DFT results

[r2SCAN on HSE06 geometries] h-boron nitride, H_i–H_i, at the measured lattice, charge -1, spin 1/2, about C2h symmetry, nucleus: B with 1 H at 1.41 Å and 3 N at 1.49 to 1.50 Å, 1.41 Å from the atom with the most spin, mean of 2 alike (remark: this charge is never the stable one): nuclear quadrupole coupling constant of ¹¹B = 1.46 MHz, net spin within the atom's Voronoi cell = 0.119 electrons